MgPd5Cd2 in I4/mmm, tetragonal
functional: HISS
V/N: 16.2 Å³/atom

VIr4Pd3 in I4/mmm, tetragonal
functional: HSEsol
V/N: 13.7 Å³/atom

TaSe2 in P-6m2
functional: LDA
density of states within about 0.4 eV of the Fermi energy: 0.678 states/eV per atom

y-YDS, -0.5% biaxial strain in the (010) plane
functional: PBEsol
E_strained − E_unstrained: 0.432 meV per atom
average in-plane stress (tensile positive): -0.858 GPa

SrCaPb in Pnma, orthorhombic, +2.4% shear strain between [010] and [001]
functional: r2SCAN
E_strained − E_unstrained: 1.545 meV per atom
shear component of the stress tensor: 0.576 GPa

MnPbSb2O8 in Cmmm, orthorhombic
functional: rMS-RPBEl
magnetic moment per atom: 0.29 Bohr magnetons per atom

Cs2AuBi in Cmcm, orthorhombic
functional: r2SCAN
VRH shear modulus G: 4.12 GPa
isotropic Young's modulus in the Voigt–Reuss–Hill (VRH) scheme: 11.14 GPa
Poisson's ratio (Hill): 0.354
polycrystalline longitudinal sound velocity: 1.706 km/s
speed of sound (shear waves, polycrystal): 0.812 km/s

BeCdSe2 in I-42d
functional: PBEsol
remark: without LO-TO splitting
ω_max(Γ): 503 cm-1